DFT results

Task: estimate the r²SCAN+rVV10 result for tetragonal BiGa2Sb (space group #122).
Answer: elongation of the Wulff shape 1.01, degree of flatness of the equilibrium particle shape 1, surface energy weighted by Wulff facet area fractions 0.62 J/m2, energy of formation for a particle 5 nanometres in size 0.047 eV per atom and Wulff crystal sphericity 0.96

Task: estimate the DFT-HSE06 result for GdPaO4 (space group Pmmn).
Answer: calculated bandgap 4.56 eV